Calculated properties

We ran transition-state theory on optB88-vdW//r2SCAN+rVV10 on the reaction APTES → Si(OEt)2(C3H8N)* + OEt* (APTES = (3-aminopropyl)triethoxysilane) on clean TiN(100) (1.16 nm² supercell, gas pressure 10 Pa) (remark: r2SCAN+rVV10 missed its lab check on sticking probabilities; crowded by its periodic images; the product is barely a minimum) and found that its log kb (base 10, backward reaction, s⁻¹) at 250 °C is 11.9.
When the reaction [C2H3O2]* + HfCpCl3 → Cl* + [C2H3O2]Hf(C5H5)Cl2* (HfCpCl3 = trichloro(cyclopentadienyl)hafnium) at a full inhibitor layer of acetic acid (bound by AcOH → C2H3O2* + ½ H2; 7.4 per nm²), less one molecule per cell, on clean W(110) (1.48 nm² supercell, gas pressure 10 Pa) is calculated with transition-state theory on optB88-vdW//r2SCAN+rVV10 (remark: not checked against measurements; a product has no bond to the surface, and might desorb; an unconfirmed saddle; with estimated vibrations), the log kb (base 10, backward reaction, s⁻¹) at 250 °C is -3.7.
We ran transition-state theory on optB88-vdW//r2SCAN+rVV10 on the reaction Ru(chd)(CO)3 → C9H7O3Ru* + H* (by C-H scission; Ru(chd)(CO)3 = tricarbonyl(1,3-cyclohexadiene)ruthenium) at a full inhibitor layer of butanethiol (bound by BuSH → C4H9S* + ½ H2; 5.7 per nm²), less one molecule per cell, on clean Ru(0001) (1.57 nm² supercell, gas pressure 10 Pa) (remark: not checked against measurements; a product has no bond to the surface, and might desorb; an unconfirmed saddle; with estimated vibrations) and found that its log kb (base 10, backward reaction, s⁻¹) at 250 °C is 8.5.
When the reaction MoCl5 → MoCl4* + Cl* on non-crystalline HfO2 with 6.7 surface OH groups per square nanometer (1.19 nm² supercell, gas pressure 10 Pa) is calculated with transition-state theory on optB88-vdW//r2SCAN+rVV10 (remark: r2SCAN+rVV10 missed its lab check on sticking probabilities; one patch of a glass that a learned potential made; other bonds change too), the log kb (base 10, backward reaction, s⁻¹) at 250 °C is 2.7 and the base-10 logarithm of the reactive sticking coefficient, 250 °C is 0.0.